| Crystal | Case | Method | Remark | r(I-H) [Å] | Closest I–Rh contact distance to the surface [Å] | d<sub>max</sub>(I–Rh_surf) [Å] | Vertical position with respect to the top non-H surface atom prior to adsorption [Å] |
|---|---|---|---|---|---|---|---|
| Rh(111) (clean surface) | I atom (bonded to H, and to 3 Rh of the surface) of intact adsorbed HI, coverage = 1.01/nm2 | r²SCAN+rVV10 | at best metastable, as a reacted form is lower | 1.69 | 2.63 | 3.13 | 2.3 |